{"formula": "Ag₂ScY₃", "sg": "P4/mmm, tetragonal", "case": "on the lattice of LaY3Ag2", "xc": "HSE06", "calculated band-gap energy [eV]": 0.00}
{"formula": "Cs2MgBr4", "sg": "I4/mmm", "xc": "HSE06", "calculated band-gap energy [eV]": 4.90}
{"formula": "AlAs₅Ga₄", "sg": "R3m, rhombohedral", "case": "on the lattice of Ga4AlP5", "observed": "Al0.2Ga0.8As (alloy, F-43m): band gap 1.7 eV (film, host layers of quantum well solar cell)", "xc": "rMS-RPBEl", "calculated band-gap energy [eV]": 1.31}
{"formula": "GeSe₄Si₃Th₄", "sg": "C2/m, monoclinic", "xc": "HISS", "calculated band-gap energy [eV]": 0.00}
{"formula": "Cs₂HgNa₂P₂", "sg": "R-3m, rhombohedral", "xc": "PBEsol", "calculated band-gap energy [eV]": 0.97}
{"formula": "Ag₂AsGe₄Sb₅", "sg": "Cm, monoclinic", "xc": "optB88-vdW", "calculated band-gap energy [eV]": 0.00}
{"formula": "AgAlSe₄Si", "sg": "I-4, tetragonal", "xc": "DD-r2SCANH", "calculated band-gap energy [eV]": 3.28}
{"formula": "MoN₂Ti", "sg": "Pnnm, orthorhombic", "xc": "r2SCAN", "calculated band-gap energy [eV]": 0.00}
{"formula": "Cd₂SeSn₂Te₃", "sg": "R3m, rhombohedral", "case": "on the lattice of Sn2Ge2SeTe3", "xc": "HSE12+SOC", "calculated band-gap energy [eV]": 0.00}
{"formula": "Hf₂S₄Se₂Sn", "sg": "P-3m1, trigonal", "case": "+3.6% shear strain between [0001] and [1-100]", "xc": "vdW-DF-cx", "calculated band-gap energy [eV]": 0.27}
{"formula": "Pb₆SSe₃Te₂", "sg": "Pmm2, orthorhombic", "xc": "LC-ωPBE", "calculated band-gap energy [eV]": 5.01}
{"formula": "ClCsK₂O", "sg": "P4/mbm, tetragonal", "xc": "LDA (VWN)", "calculated band-gap energy [eV]": 0.52}